Relaxed structures from a DFT study of these cases:
- Mg on Ga's site with added H near the interface of amorphous SiO2 on amorphous InGaZnO4
- Mg on Ga's site near the interface of amorphous SiO2 on amorphous InGaZnO4

They can include metastable forms and reference structures, such as a clean host or a free molecule. Learned potentials proposed many of the starting structures, and made any amorphous part.

A periodic cell (Ga19In20MgO150Si35Zn20, charge -1), relaxed in r2SCAN:
245
Lattice="11 0 0 0 11 0 0 0 26.3236" pbc="T T T"
O 4.791 10.283 0.037
Si 9.334 10.03 0.109
O 7.641 9.934 0.157
O 9.784 0.509 0.399
O 6.748 1.859 0.361
O 1.555 7.459 0.525
Zn 8.869 2.107 0.614
O 4.663 3.722 0.554
Zn 0.467 5.747 0.635
Ga 6.315 0.134 0.731
O 2.191 2.495 0.739
O 2.154 10.442 0.813
In 5.413 5.766 0.921
O 9.557 5.991 0.996
O 6.652 7.438 1.163
O 10.002 9.001 1.197
In 8.647 7.521 1.928
Zn 2.998 3.861 2.019
Ga 0.946 8.655 1.953
In 1.952 0.984 2.22
O 9.064 3.165 2.19
O 1.08 4.699 2.227
O 6.12 10.726 2.484
O 4.332 5.353 2.672
Zn 4.692 9.319 2.729
O 2.755 8.406 2.834
Ga 10.698 3.566 2.888
O 6.037 2.771 3.095
O 10.987 7.418 3.102
O 0.803 10.204 3.138
O 0.474 1.964 3.325
O 3.581 10.888 3.31
Zn 7.916 2.406 3.521
O 3.174 2.501 3.47
Ga 5.6 4.43 3.749
Zn 3.707 6.94 3.75
O 8.19 8.465 3.707
O 7.055 5.545 3.946
Zn 7.45 10.214 3.881
In 5.103 1.157 4.012
Zn 0.793 5.85 4.011
O 8.64 0.703 4.233
O 5.193 8.141 4.246
Ga 2.319 9.809 4.157
O 10.35 4.471 4.503
In 10.715 0.531 4.669
In 9.985 8.111 4.822
Zn 6.862 7.321 4.897
O 2.489 6.079 4.967
Ga 2.644 2.183 5.221
O 6.18 10.797 5.265
O 1.849 0.519 5.4
O 4.823 4.468 5.413
O 7.353 2.919 5.452
In 8.305 4.836 5.535
O 2.801 8.96 5.682
O 10.741 9.741 5.757
O 4.355 1.848 5.946
O 8.63 6.891 5.893
O 0.274 6.891 6.05
Zn 5.047 9.276 5.984
Zn 10.94 3.587 6.25
O 10.207 1.779 6.319
O 1.945 3.54 6.312
Ga 3.283 4.945 6.324
In 8.018 1.108 6.39
Ga 1.993 7.466 6.465
Ga 5.702 3.34 6.676
O 6.196 7.87 6.958
O 9.592 4.655 7.247
O 8.303 10.299 7.337
In 2.096 10.435 7.259
O 6.844 4.67 7.384
O 3.263 6.428 7.438
Ga 10.066 6.517 7.47
O 6.232 1.694 7.639
Zn 10.181 9.656 7.646
O 4.28 10.114 7.628
Ga 4.568 0.922 7.746
O 4.103 3.887 7.894
Ga 7.567 8.7 7.889
O 1.515 8.539 8.012
O 2.803 1.274 8.219
Zn 10.479 1.601 8.343
Zn 5.214 6.794 8.293
O 9.269 7.995 8.301
O 0.412 10.919 8.447
O 8.582 2.074 8.472
Ga 2.466 3.049 8.486
Ga 8.067 3.91 8.56
O 0.433 6.039 8.706
O 0.634 3.175 8.857
In 2.121 7.079 9.424
Ga 6.903 1.426 9.481
O 4.134 7.821 9.577
O 6.875 9.105 9.576
Ga 10.763 4.621 9.67
O 5.078 0.742 9.751
Zn 4.948 4.201 9.811
O 8.955 4.91 9.822
O 6.7 3.27 9.864
In 4.814 9.68 9.908
Zn 0.957 9.887 10.11
O 5.924 5.978 10.167
O 3.235 3.151 10.267
O 3.187 5.732 10.62
O 2.837 10.258 10.83
O 10.274 10.535 10.79
In 8.437 9.565 10.895
O 7.688 0.721 11.007
Mg 7.782 5.965 10.997
In 3.202 1.26 11.053
O 1.267 8.18 11.088
O 0.442 5.066 11.342
Ga 4.601 6.764 11.268
O 9.71 2.676 11.422
Zn 2.264 4.313 11.513
O 8.938 7.478 11.562
Ga 10.52 1.064 11.809
In 7.667 2.865 11.804
O 1.246 1.745 11.941
O 4.725 8.55 12.044
O 5.615 2.517 12.272
In 0.006 7.02 12.289
O 7.418 4.805 12.537
Zn 10.475 3.978 12.652
In 2.633 9.006 12.748
O 7.477 9.515 12.759
O 4.459 5.804 13.049
O 3.537 1.202 13.146
Zn 7.825 0.348 13.334
O 9.866 0.161 13.353
O 2.083 6.962 13.391
Si 5.072 1.627 13.538
O 2.349 4.255 13.459
Zn 8.424 7.937 13.479
Ga 5.713 9.272 13.531
O 5.865 0.205 13.661
O 10.113 5.633 13.657
O 10.306 8.489 13.682
O 1.291 10.25 13.742
O 8.136 2.184 13.947
In 5.906 4.365 13.885
Si 3.013 5.712 13.875
In 1.814 2.141 13.99
Si 10.747 9.986 14.106
O 10.767 2.77 14.15
O 6.618 7.843 14.412
O 4.022 9.271 14.515
O 5.118 2.656 14.758
Si 9.352 2.611 14.948
Si 9.664 5.528 15.207
O 8.978 4.096 15.51
O 3.339 5.717 15.468
O 8.59 6.723 15.507
O 6.251 5.422 15.567
Si 6.941 6.832 15.653
O 10.3 10.132 15.671
O 2.055 2.134 15.972
O 10.969 5.695 16.139
Si 3.982 9.765 16.075
O 9.579 1.621 16.205
O 5.318 10.642 16.293
O 2.678 10.619 16.476
Si 9.425 0.07 16.641
O 7.837 10.755 16.572
O 4.375 3.813 17.045
Si 3.543 5.173 16.984
Si 2.425 1.103 17.12
O 6.557 7.533 17.058
O 4.101 8.541 17.115
Si 6.448 0.225 17.266
O 6.281 1.833 17.373
O 2.052 4.96 17.614
Si 0.538 5.521 17.625
Si 4.939 2.591 17.905
Si 5.158 7.583 17.874
O 3.754 1.494 17.985
O 4.373 6.182 17.954
O 1.242 1.04 18.223
O 9.925 10.809 18.153
O 0.544 7.005 18.289
O 10.561 4.559 18.501
O 6.341 10.619 18.772
Si 10.901 0.744 19.037
O 10.031 2.083 19.327
O 5.627 8.137 19.337
O 5.348 3.14 19.385
O 2.572 8.124 19.638
Si 1.129 7.387 19.73
Si 10.323 3.594 19.774
Si 5.79 9.652 19.93
O 0.283 0.031 20.43
O 3.113 4.008 20.437
O 4.279 10.005 20.421
O 0.125 8.395 20.502
O 1.329 6.035 20.583
O 0.647 3.522 20.688
Si 4.699 3.867 20.652
O 9.112 4.146 20.726
O 5.238 5.385 20.858
Si 3.29 8.832 20.916
Si 1.769 4.578 21.097
Si 0.565 9.729 21.326
O 6.691 9.772 21.262
O 4.027 7.664 21.785
O 2.12 9.558 21.762
O 4.987 3.012 21.995
Si 5.001 6.409 22.085
Si 8.83 3.945 22.305
O 6.477 6.94 22.431
O 7.561 2.984 22.534
O 1.924 4.709 22.694
O 10.756 9.853 22.695
O 8.891 8.008 22.85
Si 6.702 10.337 22.8
O 6.04 0.814 22.881
Si 6.109 2.414 22.986
O 10.173 3.409 23.022
O 8.522 5.375 23.073
Si 7.84 6.859 23.248
O 8.276 10.564 23.16
O 4.378 5.548 23.337
Si 9.403 9.448 23.429
O 6.025 9.326 23.84
Si 2.923 5.052 23.903
O 5.78 2.891 24.499
Si 10.593 3.41 24.596
O 2.365 6.346 24.718
O 0.766 2.325 24.83
O 2.977 3.691 24.793
O 7.57 6.912 24.853
O 9.718 9.358 25.002
O 3.031 0.918 25.122
O 2.849 9.072 25.087
O 10.931 4.899 25.192
O 9.159 3.134 25.341
Si 2.275 2.355 25.446
In 8.723 5.237 25.634
Si 2.756 7.562 25.719
In 6.177 8.439 25.66
Si 3.187 10.468 25.897
Si 5.967 3.186 26.08
O 4.309 7.254 26.196
O 6.898 4.524 26.309

A periodic cell (Ga19In20MgO150Si35Zn20, charge +1), relaxed in r2SCAN:
245
Lattice="11 0 0 0 11 0 0 0 26.3236" pbc="T T T"
O 6.88 4.513 0.003
Si 9.341 10.056 0.129
O 4.751 10.244 0.119
O 7.645 9.918 0.197
O 6.729 1.85 0.4
O 9.769 0.519 0.527
O 1.555 7.425 0.525
Zn 8.841 2.122 0.611
O 4.653 3.699 0.595
Zn 0.441 5.74 0.609
Ga 6.306 0.114 0.749
O 2.165 2.445 0.752
O 2.1 10.367 0.836
In 5.396 5.759 0.928
O 9.528 5.99 0.991
O 6.578 7.473 1.179
O 10.029 8.989 1.177
In 8.59 7.559 1.826
Ga 0.953 8.667 1.898
Zn 3.024 3.809 1.983
In 1.925 0.94 2.223
O 9.085 3.17 2.216
O 1.091 4.66 2.2
O 6.099 10.741 2.519
O 4.315 5.341 2.696
Zn 4.665 9.309 2.661
O 2.775 8.388 2.83
Ga 10.741 3.522 2.876
O 0.061 7.396 3.083
O 6.053 2.755 3.196
O 0.777 10.167 3.175
O 3.554 10.867 3.343
O 0.504 1.94 3.398
Zn 7.908 2.394 3.491
O 3.183 2.481 3.484
O 8.206 8.495 3.633
Ga 5.574 4.426 3.77
Zn 3.713 6.932 3.763
O 7.03 5.547 3.869
Zn 0.876 5.822 3.893
Zn 7.47 10.235 3.858
In 5.077 1.131 4.041
O 5.186 8.172 4.249
Ga 2.308 9.753 4.154
O 8.605 0.762 4.273
O 10.431 4.443 4.511
In 10.682 0.496 4.695
In 10.005 8.053 4.747
Zn 6.891 7.35 4.79
O 2.473 6.053 4.987
Ga 2.59 2.1 5.197
In 8.45 4.871 5.293
O 6.257 10.84 5.326
O 1.784 0.454 5.451
O 4.81 4.473 5.451
O 7.346 3.082 5.638
O 2.751 8.927 5.708
O 8.614 6.88 5.789
O 10.505 9.719 5.766
Zn 5.094 9.291 5.949
O 4.281 1.758 5.968
O 0.269 6.933 6.122
O 1.885 3.446 6.332
Zn 10.873 3.516 6.314
Ga 3.205 4.857 6.298
In 7.948 1.121 6.409
O 10.122 1.725 6.366
Ga 2.002 7.426 6.511
Ga 5.71 3.436 6.744
O 6.256 7.92 6.889
O 9.465 4.661 7.205
In 2.146 10.367 7.287
O 3.293 6.354 7.428
Ga 10.147 6.429 7.519
Zn 10.093 9.626 7.643
O 4.349 10.051 7.642
O 8.229 10.391 7.632
Ga 4.604 0.878 7.739
O 6.191 1.801 7.68
O 6.551 4.903 7.7
O 4.003 3.819 7.884
Zn 5.29 6.553 7.919
Ga 7.559 8.699 7.906
O 1.704 8.454 8.157
O 2.842 1.166 8.344
Zn 10.402 1.495 8.366
Ga 2.375 2.953 8.428
O 9.21 7.832 8.353
O 0.41 10.818 8.371
O 8.537 2.181 8.542
Ga 8.032 4.035 8.545
O 0.533 5.898 8.721
O 0.551 3.083 8.833
In 2.343 6.878 9.449
Ga 6.93 1.501 9.533
O 4.603 7.478 9.573
O 7.063 8.762 9.73
O 5.232 0.584 9.758
Zn 4.827 4.059 9.787
Ga 10.772 4.522 9.783
O 8.969 5.048 9.789
O 6.646 3.36 9.919
In 4.907 9.495 9.874
Zn 0.974 9.71 10.02
O 3.142 3.05 10.23
Mg 8.155 6.795 10.25
O 3.593 5.519 10.616
O 2.904 10.115 10.736
O 10.376 10.651 10.681
In 3.106 1.125 10.873
In 8.529 9.763 10.935
O 1.444 8.063 11.047
O 7.826 0.889 11.065
O 6.538 5.959 11.23
O 0.631 5.107 11.319
O 9.824 2.926 11.388
Ga 4.804 6.709 11.482
O 9.207 7.718 11.529
Zn 2.428 4.25 11.575
Ga 10.486 1.197 11.705
In 7.774 3.19 11.764
O 1.248 1.721 11.892
O 4.767 8.55 12.04
In 0.111 7.054 12.309
O 5.743 2.722 12.392
O 7.149 5.227 12.376
Zn 10.916 4.013 12.785
In 2.686 9.043 12.752
O 7.527 9.582 12.754
O 3.601 1.198 12.928
O 9.852 0.219 13.231
Zn 7.822 0.515 13.233
O 4.394 5.841 13.179
Zn 8.502 8.01 13.447
Si 5.072 1.657 13.479
O 2.238 4.34 13.483
O 2.069 7.06 13.473
Ga 5.77 9.327 13.526
O 5.908 0.269 13.598
O 10.169 5.662 13.616
O 10.417 8.569 13.684
O 1.314 10.424 13.712
O 8.177 2.397 13.82
In 1.781 1.701 13.968
In 5.7 4.33 13.983
Si 2.921 5.755 13.963
Si 10.746 10.095 14.058
O 10.829 2.689 14.153
O 6.64 7.87 14.368
O 4.043 9.345 14.471
O 4.938 2.581 14.772
Si 9.381 2.692 14.906
Si 9.74 5.61 15.182
O 8.653 6.811 15.419
O 9.066 4.178 15.474
O 6.407 5.396 15.49
O 3.309 5.729 15.532
Si 6.997 6.856 15.597
O 10.306 10.279 15.606
O 2.086 2.059 15.898
O 0.028 5.768 16.13
Si 4.002 9.766 16.068
O 9.455 1.69 16.16
O 5.325 10.657 16.271
O 2.683 10.585 16.49
Si 9.391 0.14 16.619
O 7.822 10.757 16.559
O 4.383 3.83 17.045
Si 3.519 5.175 17.049
O 6.58 7.484 17.02
O 4.144 8.502 17.045
Si 2.432 1.086 17.113
Si 6.443 0.241 17.267
O 6.274 1.851 17.358
Si 0.528 5.545 17.646
O 2.033 4.948 17.669
Si 4.936 2.6 17.915
Si 5.19 7.57 17.856
O 3.751 1.5 17.971
O 4.383 6.183 17.982
O 9.921 10.861 18.109
O 1.23 1.078 18.188
O 0.539 7.021 18.314
O 10.518 4.585 18.48
O 6.329 10.643 18.77
Si 10.897 0.777 19.02
O 10.017 2.107 19.307
O 5.66 8.153 19.3
O 5.335 3.146 19.395
O 2.567 8.121 19.651
Si 10.3 3.619 19.763
Si 1.118 7.4 19.759
Si 5.79 9.66 19.924
O 0.29 0.048 20.398
O 3.108 4.047 20.423
O 4.276 9.997 20.407
O 0.113 8.417 20.513
O 1.306 6.054 20.626
O 0.635 3.539 20.657
Si 4.69 3.885 20.66
O 9.097 4.165 20.73
O 5.25 5.395 20.874
Si 3.284 8.837 20.925
Si 1.756 4.584 21.096
Si 0.561 9.759 21.318
O 6.68 9.772 21.265
O 4.027 7.672 21.797
O 2.114 9.577 21.762
O 4.955 3.032 22.01
Si 4.994 6.412 22.103
Si 8.814 3.962 22.308
O 7.53 3.024 22.549
O 6.463 6.951 22.478
O 1.914 4.653 22.699
O 10.737 9.905 22.677
Si 6.682 10.357 22.796
O 6.019 0.833 22.859
O 8.886 8.037 22.89
Si 6.085 2.429 22.988
O 10.153 3.402 23.02
O 8.529 5.393 23.1
O 8.25 10.59 23.168
O 4.358 5.539 23.346
Si 7.841 6.878 23.27
Si 9.397 9.495 23.428
Si 2.911 5.012 23.902
O 5.991 9.372 23.857
O 5.758 2.871 24.52
Si 10.573 3.386 24.591
O 2.334 6.301 24.718
O 0.74 2.296 24.839
O 2.963 3.656 24.814
O 7.569 6.925 24.883
O 9.734 9.453 25.003
O 2.838 9.037 25.093
O 2.999 0.871 25.159
O 10.908 4.871 25.201
O 9.133 3.113 25.334
Si 2.249 2.319 25.45
In 8.706 5.219 25.616
In 6.141 8.43 25.637
Si 2.742 7.518 25.703
Si 3.154 10.42 25.92
Si 5.95 3.171 26.094
O 4.295 7.214 26.174

A periodic cell (Ga19In20MgO150Si35Zn20, charge +1), relaxed in r2SCAN:
245
Lattice="11 0 0 0 11 0 0 0 26.3236" pbc="T T T"
Si 9.325 10.09 0.111
O 4.74 10.282 0.127
O 7.632 9.963 0.18
O 6.72 1.89 0.406
O 9.757 0.557 0.486
O 1.564 7.471 0.524
Zn 8.832 2.157 0.629
O 4.649 3.752 0.582
Zn 0.461 5.785 0.579
Ga 6.294 0.154 0.738
O 2.176 2.496 0.746
O 2.081 10.408 0.832
In 5.418 5.797 0.924
O 9.554 6.023 1
O 6.632 7.487 1.178
O 10.017 9.041 1.174
In 8.635 7.58 1.885
Ga 0.948 8.745 1.878
Zn 3.031 3.873 1.977
In 1.928 1.007 2.216
O 9.064 3.232 2.211
O 1.093 4.734 2.188
O 6.103 10.791 2.512
O 4.339 5.407 2.69
Zn 4.67 9.374 2.679
O 2.771 8.459 2.82
Ga 10.717 3.62 2.861
O 0.015 7.499 3.085
O 6.038 2.842 3.176
O 0.774 10.246 3.17
O 0.485 2.029 3.343
O 3.555 10.934 3.333
O 3.183 2.543 3.463
Zn 7.898 2.499 3.523
Zn 3.715 6.995 3.739
O 8.188 8.537 3.679
Ga 5.59 4.511 3.789
O 7.05 5.632 3.94
Zn 0.855 5.92 3.864
Zn 7.459 10.288 3.863
In 5.08 1.203 4.023
Ga 2.307 9.82 4.136
O 8.601 0.824 4.266
O 5.178 8.23 4.276
O 10.401 4.553 4.491
In 10.697 0.61 4.661
In 9.995 8.182 4.777
O 2.455 6.153 4.937
Zn 6.867 7.403 4.887
Ga 2.618 2.222 5.195
O 6.229 10.88 5.299
O 1.793 0.58 5.43
In 8.429 4.941 5.403
O 4.813 4.574 5.46
O 7.355 3.123 5.565
O 2.688 9.023 5.713
O 10.495 9.869 5.779
O 8.629 6.97 5.88
O 4.314 1.88 5.952
Zn 5.079 9.309 5.981
O 0.22 7.034 6.105
O 10.178 1.885 6.315
O 1.934 3.572 6.303
Zn 10.945 3.693 6.27
Ga 3.215 5.001 6.293
In 7.968 1.205 6.37
Ga 1.934 7.523 6.473
Ga 5.7 3.498 6.739
O 6.241 7.919 6.966
O 9.532 4.759 7.261
In 2.105 10.517 7.26
O 3.044 6.414 7.443
Ga 10.022 6.636 7.498
O 6.222 1.832 7.631
O 6.694 4.878 7.631
O 4.303 10.15 7.577
O 8.152 10.538 7.626
Ga 4.606 0.963 7.706
Zn 10.059 9.854 7.661
O 4.093 3.951 7.925
Ga 7.535 8.812 7.92
O 1.574 8.673 8.172
O 2.854 1.288 8.312
Zn 10.48 1.718 8.304
O 9.252 8.143 8.307
O 0.387 0.033 8.435
Zn 5.641 6.569 8.376
O 8.601 2.175 8.459
Ga 2.506 3.086 8.49
Ga 8.051 3.994 8.589
O 0.671 3.261 8.815
O 0.364 6.179 8.774
Ga 6.984 1.376 9.423
In 2.235 7.025 9.379
O 4.326 7.641 9.475
Ga 10.788 4.685 9.649
O 5.185 0.653 9.705
O 6.881 8.97 9.655
In 4.818 9.58 9.796
O 6.755 3.2 9.915
Zn 5.01 4.121 9.868
O 8.983 4.878 9.9
Zn 0.984 9.704 9.939
O 3.293 3.117 10.293
O 6.021 5.85 10.347
O 3.209 5.712 10.662
O 2.875 10.158 10.718
O 10.361 10.381 10.746
In 3.222 1.163 10.921
In 8.502 9.435 10.877
O 7.807 0.652 10.965
Mg 7.852 5.888 11.136
O 1.334 8.112 11.095
O 0.488 4.987 11.343
Ga 4.657 6.698 11.299
O 9.793 2.555 11.412
Zn 2.316 4.261 11.522
O 8.997 7.416 11.634
Ga 10.604 0.928 11.755
In 7.76 2.789 11.805
O 1.305 1.642 11.89
O 4.734 8.482 12.032
O 5.723 2.418 12.277
In 0.102 6.945 12.323
Zn 10.563 3.873 12.635
O 7.531 4.683 12.636
In 2.663 8.964 12.723
O 7.541 9.451 12.776
O 3.604 1.073 13.032
O 4.498 5.708 13.066
O 9.888 0.039 13.283
Zn 7.892 0.241 13.399
O 2.131 6.894 13.388
Si 5.11 1.508 13.49
O 2.373 4.175 13.459
Zn 8.496 7.884 13.547
Ga 5.715 9.176 13.527
O 10.21 5.526 13.639
O 5.935 0.106 13.656
O 10.389 8.407 13.718
O 1.322 10.236 13.723
In 1.883 2.011 13.942
In 5.939 4.285 13.898
Si 3.044 5.631 13.888
O 8.181 2.059 13.958
O 10.808 2.651 14.109
Si 10.791 9.92 14.116
O 6.637 7.754 14.373
O 4.041 9.226 14.5
O 5.104 2.559 14.696
Si 9.408 2.529 14.945
Si 9.716 5.448 15.18
O 8.617 6.651 15.404
O 9.014 4.019 15.459
O 3.366 5.657 15.473
O 6.289 5.338 15.571
Si 6.968 6.755 15.636
O 10.303 10.098 15.655
O 2.125 2.046 15.912
O 10.981 5.638 16.145
Si 4.006 9.705 16.077
O 9.639 1.571 16.214
O 5.334 10.601 16.27
O 2.691 10.54 16.478
O 7.848 10.743 16.541
Si 9.44 0.025 16.658
O 4.375 3.746 17.024
Si 3.558 5.121 16.998
O 6.603 7.469 17.031
Si 2.438 1.035 17.104
O 4.153 8.468 17.091
Si 6.456 0.189 17.26
O 6.27 1.795 17.367
O 2.065 4.933 17.622
Si 0.544 5.481 17.643
Si 4.93 2.542 17.924
O 4.425 6.117 17.947
Si 5.207 7.521 17.871
O 3.75 1.435 17.986
O 1.214 1.017 18.152
O 9.927 10.758 18.164
O 0.525 6.969 18.287
O 10.57 4.507 18.5
O 6.359 10.57 18.754
Si 10.909 0.717 19.03
O 10.032 2.046 19.323
O 5.678 8.091 19.32
O 5.322 3.106 19.396
O 2.557 8.063 19.63
Si 1.098 7.359 19.735
Si 10.325 3.556 19.786
Si 5.794 9.612 19.918
O 0.342 0.019 20.409
O 3.111 4.054 20.428
O 4.267 9.947 20.361
O 0.108 8.393 20.489
O 1.259 6.011 20.602
O 0.653 3.481 20.695
Si 4.689 3.862 20.661
O 9.111 4.119 20.725
O 5.282 5.359 20.872
Si 3.283 8.786 20.895
Si 1.751 4.566 21.105
Si 0.576 9.716 21.317
O 6.663 9.763 21.267
O 4.033 7.631 21.767
O 2.126 9.514 21.755
O 4.944 3.008 22.011
Si 5.014 6.389 22.089
Si 8.812 3.953 22.306
O 7.523 3.023 22.548
O 6.472 6.954 22.458
O 1.917 4.689 22.703
O 10.756 9.874 22.676
Si 6.689 10.355 22.794
O 6.024 0.828 22.876
O 8.892 8.034 22.876
Si 6.081 2.426 22.994
O 10.148 3.4 23.028
O 8.532 5.394 23.07
O 8.264 10.59 23.132
O 4.377 5.534 23.341
Si 7.848 6.875 23.254
Si 9.401 9.49 23.416
Si 2.923 5.034 23.902
O 6.011 9.368 23.861
O 5.753 2.885 24.52
Si 10.571 3.412 24.596
O 2.364 6.324 24.731
O 0.739 2.325 24.847
O 2.97 3.675 24.803
O 7.577 6.927 24.865
O 9.716 9.459 24.995
O 2.841 9.07 25.093
O 2.995 0.9 25.159
O 10.91 4.907 25.185
Si 2.251 2.35 25.448
O 9.137 3.151 25.352
In 8.714 5.253 25.634
In 6.177 8.449 25.648
Si 2.76 7.553 25.709
Si 3.149 10.452 25.924
Si 5.944 3.207 26.091
O 4.314 7.262 26.187
O 6.883 4.541 26.319

A periodic cell (Ga19In20MgO150Si35Zn20, net moment 1 μB), relaxed in r2SCAN:
245
Lattice="11 0 0 0 11 0 0 0 26.3236" pbc="T T T"
Si 9.33 10.06 0.111
O 4.76 10.288 0.075
O 7.636 9.955 0.165
O 9.776 0.534 0.432
O 6.733 1.881 0.368
O 1.554 7.471 0.52
Zn 8.854 2.133 0.61
O 4.65 3.745 0.553
Zn 0.464 5.768 0.611
Ga 6.3 0.153 0.72
O 2.172 2.51 0.731
O 2.109 10.436 0.813
In 5.411 5.788 0.911
O 9.556 6.008 0.999
O 6.647 7.461 1.171
O 10.004 9.024 1.192
In 8.645 7.545 1.919
Ga 0.938 8.702 1.916
Zn 3.007 3.879 1.988
In 1.927 1.007 2.205
O 9.068 3.2 2.186
O 1.083 4.729 2.218
O 6.103 10.765 2.481
O 4.331 5.392 2.67
Zn 4.666 9.356 2.684
O 2.747 8.44 2.82
Ga 10.698 3.608 2.88
O 6.036 2.821 3.106
O 10.992 7.462 3.098
O 0.779 10.236 3.147
O 0.485 2.017 3.345
O 3.558 10.922 3.301
O 3.177 2.531 3.448
Zn 7.909 2.463 3.51
Zn 3.7 6.977 3.736
O 8.189 8.498 3.705
Ga 5.596 4.482 3.75
Zn 7.442 10.25 3.85
In 5.085 1.194 3.984
O 7.051 5.599 3.958
Zn 0.812 5.892 3.96
Ga 2.307 9.83 4.138
O 8.625 0.752 4.219
O 5.178 8.198 4.235
O 10.35 4.528 4.499
In 10.702 0.572 4.657
In 9.995 8.153 4.81
Zn 6.854 7.374 4.883
O 2.476 6.124 4.96
Ga 2.614 2.216 5.185
O 6.19 10.854 5.259
O 1.821 0.555 5.401
O 4.812 4.522 5.416
O 7.361 3.002 5.464
In 8.329 4.9 5.518
O 2.756 9.001 5.682
O 10.655 9.806 5.781
O 4.324 1.88 5.917
O 8.637 6.95 5.92
Zn 5.044 9.309 5.95
O 0.267 6.958 6.077
Zn 10.927 3.635 6.236
In 7.992 1.137 6.337
O 10.184 1.827 6.312
O 1.931 3.567 6.298
Ga 3.251 4.974 6.305
Ga 1.987 7.505 6.477
Ga 5.706 3.413 6.662
O 6.187 7.896 6.941
In 2.066 10.476 7.248
O 9.579 4.709 7.268
O 6.807 4.748 7.434
O 3.233 6.441 7.44
O 8.221 10.391 7.432
Ga 10.047 6.592 7.475
O 6.211 1.763 7.579
O 4.279 10.135 7.588
Ga 4.561 0.947 7.664
Zn 10.108 9.755 7.658
O 4.092 3.914 7.896
Ga 7.538 8.732 7.885
O 1.541 8.594 8.058
O 2.816 1.283 8.231
Zn 10.473 1.655 8.319
Zn 5.257 6.746 8.268
O 9.25 8.067 8.337
O 8.57 2.117 8.459
Ga 2.477 3.059 8.487
O 0.39 10.965 8.465
Ga 8.066 3.96 8.557
O 0.4 6.114 8.735
O 0.647 3.212 8.848
Ga 6.894 1.473 9.366
In 2.141 7.09 9.42
Ga 10.772 4.659 9.645
O 4.17 7.785 9.559
O 6.859 9.037 9.599
O 5.134 0.719 9.684
Zn 4.959 4.196 9.789
In 4.803 9.668 9.816
O 6.712 3.271 9.884
O 8.964 4.874 9.872
Zn 0.955 9.856 10.068
O 5.93 5.946 10.195
O 3.261 3.137 10.28
O 3.165 5.742 10.642
O 2.856 10.24 10.786
O 10.247 10.481 10.8
O 7.738 0.672 10.866
In 8.471 9.402 10.87
In 3.256 1.233 11.034
Mg 7.768 5.905 11.031
O 1.263 8.176 11.11
O 0.436 5.009 11.347
Ga 4.604 6.754 11.261
O 9.674 2.548 11.455
Zn 2.272 4.292 11.511
O 8.942 7.403 11.601
In 7.653 2.812 11.84
Ga 10.554 0.976 11.863
O 1.266 1.686 11.945
O 5.683 2.159 12.135
O 4.72 8.521 12.058
In 0.049 6.964 12.323
Zn 10.476 3.91 12.63
O 7.375 4.735 12.559
In 2.647 8.985 12.743
O 7.485 9.525 12.729
O 3.562 1.093 13.143
O 4.465 5.779 13.056
O 9.881 0.09 13.403
O 2.082 6.921 13.397
Si 5.106 1.507 13.51
O 2.363 4.213 13.456
Zn 8.445 7.927 13.492
Ga 5.706 9.212 13.548
Zn 7.872 0.236 13.605
O 10.106 5.572 13.649
O 10.323 8.432 13.711
O 5.9 0.116 13.825
O 1.305 10.202 13.765
Si 3.016 5.673 13.88
In 1.848 2.094 13.983
O 8.152 2.126 13.975
In 5.908 4.42 13.957
O 10.78 2.723 14.132
Si 10.774 9.921 14.157
O 6.673 7.817 14.413
O 4.023 9.208 14.537
O 5.137 2.659 14.617
Si 9.38 2.576 14.961
Si 9.692 5.489 15.214
O 8.997 4.058 15.515
O 3.369 5.676 15.465
O 8.629 6.693 15.531
O 6.282 5.43 15.636
Si 6.988 6.836 15.694
O 10.311 10.071 15.715
O 2.089 2.083 15.956
O 0.01 5.654 16.123
Si 3.97 9.698 16.102
O 9.624 1.578 16.205
O 5.306 10.564 16.353
O 2.672 10.566 16.492
O 7.836 10.753 16.524
Si 9.433 0.036 16.664
O 4.38 3.754 17.003
Si 3.571 5.135 16.987
Si 2.418 1.056 17.124
O 6.577 7.568 17.068
O 4.077 8.459 17.125
Si 6.452 0.183 17.277
O 6.255 1.79 17.362
O 2.08 4.947 17.62
Si 0.563 5.506 17.624
Si 4.924 2.554 17.915
Si 5.172 7.549 17.89
O 3.733 1.461 18.004
O 4.439 6.117 17.953
O 1.205 1.008 18.189
O 9.885 10.794 18.187
O 0.558 6.997 18.269
O 10.578 4.548 18.492
O 6.4 10.585 18.785
Si 10.884 0.739 19.047
O 10.026 2.085 19.32
O 5.638 8.113 19.347
O 5.333 3.134 19.378
O 2.579 8.105 19.629
Si 1.127 7.386 19.718
Si 10.327 3.594 19.773
Si 5.807 9.63 19.938
O 0.288 0.043 20.438
O 3.113 4.035 20.427
O 4.288 9.991 20.395
O 0.127 8.408 20.476
Si 4.696 3.872 20.649
O 1.3 6.034 20.577
O 0.652 3.513 20.685
O 9.116 4.155 20.718
O 5.257 5.381 20.861
Si 3.295 8.823 20.903
Si 1.763 4.584 21.094
Si 0.571 9.73 21.319
O 6.689 9.758 21.279
O 2.127 9.556 21.744
O 4.029 7.659 21.779
O 4.971 3.012 21.99
Si 5.005 6.408 22.085
Si 8.823 3.962 22.297
O 6.472 6.954 22.443
O 7.546 3.011 22.525
O 1.919 4.717 22.69
O 10.767 9.847 22.691
Si 6.707 10.351 22.806
O 6.044 0.827 22.872
O 8.889 8.024 22.861
Si 6.102 2.427 22.98
O 10.163 3.417 23.016
O 8.524 5.391 23.069
O 8.283 10.582 23.152
O 4.376 5.547 23.335
Si 7.841 6.872 23.25
Si 9.408 9.466 23.427
Si 2.921 5.052 23.897
O 6.026 9.358 23.859
O 5.77 2.899 24.497
Si 10.58 3.418 24.589
O 2.365 6.341 24.723
O 0.749 2.329 24.825
O 2.97 3.687 24.785
O 7.572 6.922 24.858
O 9.719 9.399 25.003
O 3.011 0.917 25.133
O 2.839 9.078 25.084
O 10.921 4.906 25.189
O 9.145 3.147 25.334
Si 2.258 2.36 25.437
In 8.719 5.249 25.635
Si 2.754 7.566 25.712
In 6.181 8.448 25.659
Si 3.162 10.468 25.904
Si 5.954 3.204 26.075
O 4.308 7.27 26.191
O 6.889 4.538 26.309
